Simulation summary

Sc5S7 in C2/m, neutral sulfur monovacancy (site 2 of 4), supercell size: 36 atoms, chemical potential limit: Sc-rich by LDA (remark: doubtful: it includes the strain energy of another functional's geometry) → defect formation energy 0.7 eV
Sc2IrAl in P4/mmm, neutral Al vacancy, 32-atom cell, from the pure elements by PET-MAD-S 1.6 (machine-learned potential) → defect formation energy 1.5 eV
TaSn3Se8 in P-3m1, neutral Se-on-Sn antisite (site 1 of 2), 36-atom cell, from the pure elements by r²SCAN+D3(BJ) → defect formation energy 1.9 eV
Al3CoTa2 in P63/mmc, neutral cobalt monovacancy, 36-atom cell, μ_i = μ_i(pure element) by r²SCAN → defect formation energy 2.1 eV
NiCo2Ta in P4/mmm, neutral cobalt monovacancy, 32-atom cell, μ_i = μ_i(pure element) by r²SCAN+rVV10 (remark: doubtful: it includes the strain energy of another functional's geometry) → defect formation energy 2.1 eV
Al5AgCoRu3 in Cm, neutral ruthenium monovacancy (next to 1 Ag, 7 Al, 2 Co and 4 Ru), 30-atom cell, μ_i = μ_i(pure element) by r²SCAN → defect formation energy 2.2 eV
CaNi4AsP2 in P4/mmm, neutral P-on-As antisite, 32-atom cell, from the pure elements by r²SCAN → defect formation energy -0.8 eV
SnZr3Te8 in P63mc, neutral tellurium interstitial, 24-atom cell, μ_i = μ_i(pure element) by r²SCAN → defect formation energy 0.3 eV
BaY3Ru in P63/mmc, neutral Y vacancy, 30-atom cell, from the pure elements by PBEsol → defect formation energy 2.3 eV
Bi9La2Ca in P4/mmm, neutral bismuth monovacancy (site 1 of 4), 24-atom cell, μ_i = μ_i(pure element) by PBEsol → defect formation energy 0.6 eV
alpha-UB2C, neutral antisite boron on the carbon sublattice, 32-atom cell, μ_i = μ_i(pure element) by rVV10 (remark: doubtful: it includes the strain energy of another functional's geometry) → defect formation energy 0.8 eV
Ga3Ti7Hf3Sb3 in P-62m, neutral antisite hafnium on the gallium sublattice, 32-atom cell, μ_i = μ_i(pure element) by TM (remark: doubtful: it includes the strain energy of another functional's geometry) → defect formation energy 2.6 eV
LaTiO3 in P-1, neutral La vacancy, 30-atom cell, from the pure elements by rev-vdW-DF2 (remark: doubtful: it includes the strain energy of another functional's geometry) → defect formation energy 4.4 eV
Al8WHf3 in Cm, neutral hafnium monovacancy (next to 12 Al and 4 Hf), 36-atom cell, μ_i = μ_i(pure element) by r²SCAN → defect formation energy 3.2 eV
Pd2CaP2 in P2/m, neutral antisite phosphorus on the palladium sublattice (site 2 of 2), 30-atom cell, μ_i = μ_i(pure element) by PBEsol → defect formation energy 2.1 eV
RhCs2F4Cl2 in I4/mmm, neutral cesium monovacancy, 36-atom cell, μ_i = μ_i(pure element) by PBEsol → defect formation energy 4.9 eV